Task: estimate the LDA result for aluminium nitride (-2.25% isotropic strain within the (11-20) plane).
Answer: energy relative to the unstrained structure 13.76 meV per atom and average in-plane normal stress (+ tensile, − compressive) -8.994 GPa

Task: estimate the PBEsol result for lithium indium ditelluride [P-3m1, trigonal] (+0.75% axial strain in the [11-20] direction).
Answer: energy relative to the unstrained structure 0.228 meV per atom and longitudinal stress in uniaxial tension (+) or compression (−) 0.367 GPa

Q: What does r2SCAN give for Ba3In2O6 [I4/mmm] (+1.5% shear strain between [110] and [001])?
A: The energy relative to the unstrained structure is 0.500 meV per atom and the shear stress τ is 0.614 GPa.

Task: estimate the PET-OMAD-S (machine-learned potential) result for stannite-type AZTS (+1% isotropic strain within the (001) plane).
Answer: energy relative to the unstrained structure 0.788 meV per atom and average in-plane normal stress (+ tensile, − compressive) 0.546 GPa